First-principles data

Formula & Space group & System & Method & Remark & Surface energy γ [J/m²] \\
\hline
CoSrO$_{2}$ & Cmcm & (221) surface plane & r²SCAN & - & 0.89 \\
InB$_{15}$As$_{8}$P$_{8}$ & C2 & (001) surface plane & r²SCAN & may be polar & 1.49 \\
In$_{3}$CuSc$_{5}$ & P6$_{3}$/mcm & (10$\bar{1}$0) surface plane & r2SCAN+rVV10 & - & 1.50 \\
MnPt$_{2}$Si & Pnma & (210) surface plane & r²SCAN & perhaps lowered by a distortion & 1.49 \\
Ag$_{2}$Te$_{2}$S & C2/m & (20$\bar{1}$) surface plane & r2SCAN+rVV10 & - & 0.35 \\
V6IrSi & F4132 & (100) surface & r²SCAN & - & 2.89 \\
AlIn$_{3}$P$_{4}$ & I$\bar{4}$2m & (110) surface plane & r²SCAN & - & 0.80 \\
FeSiB & Cmcm & (150) surface plane & r²SCAN & - & 0.86 \\
WSn$_{4}$Hg$_{3}$Ag$_{8}$Se$_{16}$ & P1 & (10$\bar{2}$) surface plane & r2SCAN+rVV10 & - & 0.35 \\
Sn$_{16}$ZnCd$_{7}$Be$_{8}$P$_{32}$ & P$\bar{4}$ & (112) surface plane & r²SCAN & may be polar & 0.90 \\
PtNb$_{2}$Zr$_{2}$ & I4/mmm & (105) surface plane & r2SCAN+rVV10 & - & 2.20 \\
Cu4Al4(TeO4)(SO4)7 & Cm & (20-1) surface & r²SCAN & - & 0.15 \\
Ga$_{3}$Ir & P4$_{2}$/mnm & (100) surface plane & r²SCAN & - & 0.97 \\
Al$_{2}$CoMn & P4/mmm & (110) surface plane & r²SCAN & - & 1.98 \\
Heusler GaTiNi$_{2}$ & - & (331) surface plane, spin polarization neglected & r²SCAN & - & 2.07 \\
CrNaSi$_{2}$O$_{6}$ & C2/c & (22$\bar{1}$) surface plane & r2SCAN+U & - & 1.28 \\
BaZn & Pm-3m & (211) surface & r²SCAN & - & 0.48 \\
Ga$_{2}$CaO$_{4}$ & P2$_{1}$ & (101) surface plane & r²SCAN & perhaps lowered by a distortion & 1.26 \\
hcp Lu & - & (10$\bar{1}$0) surface plane & r2SCAN+rVV10 & - & 1.34 \\
Ga$_{8}$SbAs$_{7}$ & F$\bar{4}$3m & (100) surface plane & r²SCAN & - & 0.88 \\
Cd$_{4}$HgS$_{5}$ & R3m & (11$\bar{2}$3) surface plane & r2SCAN+rVV10 & - & 0.61 \\
MnP-type FeAs & Pnma & (011) surface plane & r²SCAN & - & 1.09 \\
Sb$_{2}$Se$_{3}$ & P$\bar{3}$m1 & (0001) surface plane & r2SCAN+rVV10 & - & 0.15 \\
Ba3Bi4O12 & Im-3m & (310) surface & r²SCAN & - & 0.79 \\